We ran LAK on r2SCAN geometries on an In atom (bonded to 6 O at 2.10 to 2.52 Å) in amorphous In-Ga-Zn oxide (In:Ga:Zn = 1:3:2) (defect-free, quenched sample 8) (remark: such values missed their lab check, which had only other elements; a learned potential made the glass) and found that its indium-115 quadrupolar coupling C_Q is -297 MHz. We ran RPBE on rescaled rev-vdW-DF2 geometries on Rh substituting for one Al atom at a depth of 2.5 Å in Al/Sc-terminated Al3Sc(111) (remark: the same calculation in rev-vdW-DF2 missed its lab check on pure metals) and found that its Rh-for-Al substitution energy vs. solid rhodium and aluminum is -0.80 eV and its segregation energy relative to the equivalent site 4.9 Å below the surface (negative if this site is favored) is 0.14 eV. We ran DFT (r2SCAN) on a Ga atom (bonded to 4 O; 3.38 Å from the defect) at interstitial H (charge +1; as a hydroxyl; nearest metals In at 2.5 Å, In at 2.6 Å, In at 2.7 Å, Ga at 2.8 Å and Ga at 2.8 Å) in amorphous In-Ga oxide (In:Ga = 1:1) (remark: such values missed their lab check; a learned potential made the glass; includes a lasting rearrangement of the glass; the sign means little, as η is near 1) and found that its C_Q (e²qQ/h) of ⁷¹Ga is 18.9 MHz and its EFG tensor asymmetry is 0.95. When the ligand redistribution SiHCl3(g) + Ga(CH3)3(g) → SiHCl2CH3(g) + Ga(CH3)2Cl(g) is calculated with transition-state theory with Eckart tunneling on ωB97M-V//ωB97X-D3(BJ) (remark: not checked against measurements), the log10 of the ratio of reaction rate to collision rate at 100 °C in the high-pressure limit is -19.2, the log10 of the ratio of reaction rate to collision rate at 200 °C in the high-pressure limit is -16.4, the log10 of the ratio of reaction rate to collision rate at 300 °C in the high-pressure limit is -14.5 and the log10 of the ratio of reaction rate to collision rate at 400 °C in the high-pressure limit is -13.2.